DFT results

formula  symmetry  case  theory  remark  result
amorphous multicomponent oxide with In, Ga and Zn cations in a mole ratio of 2:3:1  -  Zn atom (bonded to 4 O; 3.45 Å from the defect) at an O vacancy (charge +2; the missing O was bonded to 2 Ga and 1 Zn; nearest metals Zn at 1.6 Å, Ga at 2.4 Å, Ga at 2.7 Å, Zn at 3.5 Å and Ga at 3.5 Å)  HSE06 on r2SCAN geometries  such values missed their lab check; a learned potential made the glass; the sign means little, as η is near 1  ⁶⁷Zn NQCC (C_Q) 22.7 MHz
Y2Pd2In  P4/mbm  r2SCAN structure  LAK  -  Sharvin conductance per unit area through the (001) plane 0.398 ×10¹⁵ S/m²; Sharvin conductance per unit area through the (100) plane 0.301 ×10¹⁵ S/m²; Sharvin conductance per unit area through the (110) plane 0.300 ×10¹⁵ S/m²; Sharvin conductance per unit area through the (101) plane 0.403 ×10¹⁵ S/m²; Sharvin conductance per unit area through the (111) plane 0.400 ×10¹⁵ S/m²
melt-quenched amorphous InGaZnO4 (quench rate 270 K/ps)  -  O atom (of a hydroxyl; neighbours Zn at 2.08 Å (which has 4 O), In at 2.22 Å (6 O), In at 2.25 Å (6 O); H at 0.971 Å; 0.97 Å from the defect) at interstitial H (charge +1; as a hydroxyl; nearest metals In at 2.7 Å, Zn at 2.8 Å, In at 2.8 Å, In at 3.1 Å and In at 3.1 Å), 1 eV broadening, energy scale calibrated to ZnO's measured peak  r2SCAN with half a core hole  such values missed their lab check; a learned potential made the glass; includes a lasting rearrangement of the glass  X-ray absorption onset E_onset at the O K edge (0.25 Mb criterion) 533.75 eV; O K-edge XAS centroid (528–548 eV) 539.92 eV; X-ray absorption peak energy Ep (O K edge, 1st of 2 peaks) 539.3 eV; O K-edge XAS peak position (peak 2 of 2) 545.8 eV
ruthenium  P6_3/mmc  alternating A- and B-type close-packed steps on the (0001) surface, unreconstructed, one layer high, from the vicinal (0 1 -1 12) surface with terraces 14.0 Å wide, mean of two alternating steps  RPBE on rescaled PBEsol geometries  such dipoles came out smaller than the few measured ones  step dipole moment per repeat unit (positive when it reduces the work function) 0.181 D
aqueous conversion of [MoO2(C2H3O2)(C2H4O2)(OH)(H2O)] (distorted octahedral, singlet, ligand bound by 2 carboxyl O, protonated at carboxyl O) to [MoO2(C2H3O2)2] (octahedral, singlet, ligand bound by 4 carboxyl O)  -  balanced by liquid water; ligand, in any protonation state: acetate  ωB97M-V/SMD//B3LYP-D4 with no outer waters  not checked against measurements  standard free energy change ΔG° at 25 °C 1.1 kJ/mol
4H-silicon carbide  -  Ga at the Si position (Ga_{Si}), 4H polytype, charge 0, spin 1/2, on the hexagonal site of Si, about C1 symmetry, nucleus: Si with 4 C at 1.87 to 1.91 Å, 1.87 Å from the atom with the most spin  HSE06 hybrid DFT  -  N↑ − N↓ in the atom's Voronoi cell 0.007 electrons; s-projected spin magnetization within the atom's PAW sphere -0.002 electrons; p-projected spin magnetization within the atom's PAW sphere 0.002 electrons; integrated d spin density inside the atomic PAW sphere 0.009 electrons
interstitial O in amorphous In-Ga-Zn oxide (In:Ga:Zn = 4:1:1)  -  at a site where it rests at charge 0 as a peroxide ion, with O bonded to In at 2.21 Å, In at 2.24 Å, and O bonded to In at 2.16 Å, In at 2.19 Å, In at 2.36 Å  r2SCAN meta-GGA  a learned potential made the glass; not checked against measurements, and a related check on crystals missed; the RPA puts such levels lower in energy; one site in one model  (2-/0) charge transition level below the CBM 0.56 eV
second saddle point along the reaction coordinate for Ge–O cleavage by OH⁻ in water (GeO2 modeled as a GeCl2(OH)-OGeH3 cluster)  -  3 further explicit waters, etchant at 1 mol/L, associative path; at this point: Ge-O forms  B3LYP-D4/C-PCM  -  Ge–O distance to the leaving group 1.826 Å; imaginary-mode frequency νi (magnitude) 88 cm-1; length of the forming Ge–O bond 2.623 Å; attack angle relative to the bond to the leaving group 83 degrees
forward reaction of the aqueous equilibrium SiF3(N(SiH3)2) + H2O ⇌ SiF3(OH) + SiH3(NHSiH3)  -  undissociated molecules at 1 mol/L in pure water, no explicit solvent  ωB97M-V/SMD//B3LYP-D4  checked against only a few measurements  Gibbs free energy change for the reaction at 25 °C -38.2 kJ/mol; ΔrE (electronic) -18.8 kJ/mol
the reaction N2H4* + Cl* → NH2NH* + HCl* on N-terminated ε-TaN(10-11)  -  -  r2SCAN+rVV10//rev-vdW-DF2  the same calculation in rev-vdW-DF2 missed its lab check; probably too high; only an estimate, as no saddle converged; a reactant or product has no intact minimum  reaction barrier referenced to the separately adsorbed reactants 2.05 eV
Pt5ZnAs  P4/mmm  r2SCAN structure  r2SCAN + Boltzmann transport with a constant mean free path  this method missed its lab check  normal Hall coefficient at 295 K (low field along a, negative for n-type conduction) 5.88 ×10⁻¹⁰ m³/C; low-field ordinary Hall coefficient RH at 295 K for B ∥ c 2.53 ×10⁻¹⁰ m³/C; orientationally averaged weak-field ordinary Hall coefficient at 295 K 4.76 ×10⁻¹⁰ m³/C
m-hafnia  -  C-Ti pair (C_{O}–Ti_{Hf}), in its lowest form at each charge  HSE06 hybrid DFT  its two charges lie on unlike sites or axes; not checked against measurements  (+2/-2) charge transition level above the VBM at -1.5% hydrostatic volume change 3.227 eV; (+2/-2) charge transition level above the VBM at +1.5% hydrostatic volume change 3.183 eV; thermodynamic transition level ε(+2/-2) relative to the valence band maximum under -2% biaxial strain in the (001) plane 3.282 eV; thermodynamic transition level ε(+2/-2) relative to the valence band maximum under +2% biaxial strain in the (001) plane 3.177 eV; defect level E(+2/-2) − Ev, uniaxially stressed along [100] to -1% strain 3.221 eV; defect level E(+2/-2) − Ev, uniaxially stressed along [100] to +1% strain 3.175 eV
the gas-phase dissociation SeOF4⁺ → SeF4⁺ + O  -  -  ωB97M-V//ωB97X-D3(BJ)  not checked against measurements  fragmentation energy at 0 K 1.96 eV
Ba-substituted polar orthorhombic ZrO2 with Ba on 3.12% of cation sites and 1.56% of the O sites vacant to compensate it  -  (001) film at -2% biaxial strain, one quasi-random Zr31BaO63 cell, uniform polarization reversal with the polar and spacer layers swapping roles  GGA-PBEsol  not checked against measurements  barrier height for polarization switching 59.9 meV per formula unit; energy of the switched state relative to the initial state, with the dopant sites unchanged 35.2 meV per formula unit; spontaneous polarization Ps (half the switched charge along c) 55.6 μC/cm²
boron nitride  F-43m  APB on (110), after sliding sideways from the ideal structure, under 2% tensile biaxial strain in the plane, repeated every 30 Å  r2SCAN meta-GGA  not checked against measurements  computed bandgap narrowing 1.249 eV; ΔEv relative to the perfect crystal 1.186 eV; conduction band offset relative to the perfect crystal (positive upward) -0.063 eV
isolated system of one neutral magnesium atom and one neutral thallium atom  -  lowest electronic state found, relative to the separate atoms  scalar-relativistic r2SCAN  not checked against measurements; lacks spin-orbit coupling, which matters here  interaction energy at a separation of 0.9 Å 198.5 eV; interaction energy at a separation of 1 Å 127.6 eV; interaction energy at a separation of 1.1 Å 82.41 eV; interaction energy at a separation of 1.2 Å 54.13 eV; interaction energy at a separation of 1.3 Å 36.22 eV; interaction energy at a separation of 1.4 Å 24.65 eV
rhodium aluminide  Pm-3m  boron trapped by the rhodium vacancy, B next to 8 Al and 6 Rh  PBEsol on rescaled r2SCAN geometries  not checked against measurements  interstitial B–vacancy binding energy without zero-point correction (positive = attractive) 1.48 eV; Eb(B–vacancy) for interstitial B (positive = bound, incl. r²SCAN ZPE) 1.56 eV
initial intermediate in aqueous-phase Ga–Sb bond breaking by HCl in the Ga(OH)2(H2O)–SbH2 cluster model of GaSb  -  3 further explicit waters, etchant at 1 mol/L, its parts already together, a path on which the metal first binds the new group; at this point: with the bond whole and a new group other than water on the metal  ωB97M-V/SMD//B3LYP-D4  -  Wiberg bond index of the Ga–Sb bond to the leaving group 0.99; IAO charge on the central Ga atom 0.82 e; leaving-antimony IAO charge 0.16 e; WBI of the newly formed Ga–Cl bond 0.79
amorphous Ga-Zn mixed oxide with a molar Ga-to-Zn ratio of 1:2  -  O atom (bonded to 4 Zn; 3.29 Å from the defect) at an O vacancy holding one H (charge +1; as H on metal; the missing O was bonded to 4 Zn; nearest metals Zn at 1.8 Å, Zn at 2.0 Å, Zn at 2.5 Å, Zn at 3.0 Å and Ga at 3.0 Å)  HSE06 on r2SCAN geometries  such values missed their lab check; a learned potential made the glass  ¹⁷O quadrupole coupling C_Q (eQV_zz/h) -1.90 MHz
N dangling bond (backed by three Ga) near the interface of Al$_2$SiO$_5$ on GaN(0001)  -  1.1 Å into the GaN from interface 2, the N face, (000-1), of GaN against Al2SiO5, total charge 0, reaction: among the atoms of N• + H2, a step that breaks N-H and forms N-H  r2SCAN meta-GGA  one path at one site in one model; not checked against measurements  ΔEIS vs. DB⁰ + H2(g) 0.21 eV; energy change from the isolated neutral dangling bond and gaseous H2 to the final state 0.21 eV; reaction energy from isolated reactants to isolated products -0.13 eV
wurtzite aluminum nitride  -  Zr at the Al position (Zr_{Al}), charge +1, no free-carrier scattering, 1e20 defects/cm³  PBEsol (partly with r2SCAN force constants) + T-matrix and Boltzmann transport  the same calculation in r2SCAN missed its lab check on dopants that give free carriers; the defect's scattering is probably a little low  κ_lat perpendicular to c at 300 K 130 W/mK; lattice contribution to the thermal conductivity in the c direction at 300 K 127 W/mK
atomic oxygen incorporated interstitially just below the Si-terminated (10-12) facet of NbSi2  -  1.0 O atoms/nm², most stable site up to 2.15 Å deep  BEEF-vdW on rescaled rev-vdW-DF2 geometries  the same calculation in rev-vdW-DF2 missed its lab check on pure metals  ΔE_abs of O vs. gas-phase H2O − H2 (negative = exothermic) 0.71 eV; energy relative to the O adatom 2.11 eV
amorphous multicomponent oxide with In, Ga and Zn cations in a mole ratio of 2:1:1  -  O atom (neighbours In at 2.03 Å (which has 6 O), In at 2.06 Å (5 O), In at 2.16 Å (6 O)), defect-free, quenched sample 4, 1 eV broadening, energy scale calibrated to ZnO's measured peak  r2SCAN with a full core hole  not checked against measurements; a learned potential made the glass  peak absorption cross section at the oxygen K edge (1st peak out of 3) 0.82 Mb; σ_peak (O K-edge, 2nd of 3 peaks) 0.74 Mb; peak absorption cross section σ_peak at the oxygen K edge (3rd peak out of 3) 0.70 Mb
CFO on Co(0001)  -  -  optB88-vdW//rev-vdW-DF2  the same calculation in rev-vdW-DF2 missed its lab check  formation energy referenced to gas-phase H2O, CH4, HF and H2 1.69 eV
one B atom filling a single Zr vacancy 1.1 Å beneath the Si-terminated (021) facet of ZrSi2  -  axes c < a < b, B relaxes off the site  rev-vdW-DF2  metastable, as a structure with a displaced host atom lies over 1 eV lower  z(B) − z(top atoms of clean surface) 0.11 Å; displacement Δr of B from its nominal lattice site 2.05 Å; nearest-neighbor B–Si distance 1.90 Å; atoms-in-molecules (AIM) charge of boron -1.38 e; maximum displacement of the host atoms 0.29 Å
(101)-oriented α-cristobalite SiO2 with a single-silanol surface concentration of 4.9 × 10¹⁴ cm⁻²  -  O atom (in C6H17HfN2O2; bonded to H, O and Hf; donating an H bond to O) of the adsorbed product of the step O-Hf(NEtMe)3* + H2O2 → O-Hf(NEtMe)2(OOH)* + HNEtMe (earlier: Hf(NEtMe)4 binds at O-H and loses NEtMe as HNEtMe), coverage 0.61 per nm²  r2SCAN on r2SCAN+rVV10 geometries  the product may have lower forms; less sure, as electrons probably drifted into a level that the hole pulls down  Bader charge of O with the core hole (hole charge included) -0.69 e; core-hole-induced increase in the adsorbate's Bader electron count (overestimates CT) 0.14
nickel monosilicide  Pnma  Cu at the Si position (Cu_{Si})  r2SCAN meta-GGA  not checked against measurements  formation energy relative to the most stable Cu site in the extreme Ni-rich limit, where a native defect has zero formation energy 0.00 eV; formation energy relative to the most stable Cu site in the extreme Si-rich limit, where a native defect has zero formation energy 2.57 eV; formation energy relative to the most stable Cu site, at the midpoint of the chemical potential range 0.46 eV
wurtzite AlN with Ca on 4.17% of the cation sites and Si on 4.17% of the cation sites  -  stress-free, one quasi-random Al44Ca2Si2N48 cell  HSE06 hybrid DFT  the same calculation in r2SCAN+rVV10 missed its lab check  basal-plane high-frequency permittivity ε∞,11, 3 ∥ c 4.19; out-of-plane optical dielectric constant (parallel to c) 4.35
IrAl  Pm-3m  unsupported nanowire of diameter 0.57 nm with its axis along [111], made, 10 atoms per repeat, as Al5Ir5  PBEsol on rescaled r2SCAN geometries  this method missed its lab check on elements' work functions; counted from a Fermi level inside its gap  WF 4.81 eV
Co at the Σ11 [1-10] symmetric tilt grain boundary with (113) boundary plane in fcc Ir  -  substituting for Ir, 1.17 solute atoms per nm²  PBEsol + Landauer transport  the same calculation in r2SCAN missed its lab check on pure metals' clean boundaries; what a magnetic solute adds depends strongly on the functional; may not be converged  spin-up RA product 0.643 fΩ m²; AR_↓ 0.581 fΩ m²
beta-silicon nitride  -  O at the N position (O_{N}), charge -2, spin 1/2, on the N site with 3 Si at a mean 1.74 Å, about C1 symmetry, nucleus: Si with 1 O at 1.68 Å and 3 N at 1.79 to 1.83 Å, 2.92 Å from the atom with the most spin  HSE06 hybrid DFT  this charge is never the stable one; the isotropic part lacks core polarization  weakest principal silicon-29 hyperfine coupling -289 MHz; intermediate-magnitude principal value of the ²⁹Si hyperfine tensor -291 MHz; silicon-29 hyperfine interaction along the principal axis of strongest coupling -344 MHz
surface step CH2C* ⟶ CH2* + C* on the silicon-terminated (112) facet of tetragonal WSi2  -  -  RPBE//rev-vdW-DF2  not checked against measurements; the surface itself rearranges  ΔrE for separately adsorbed species 0.59 eV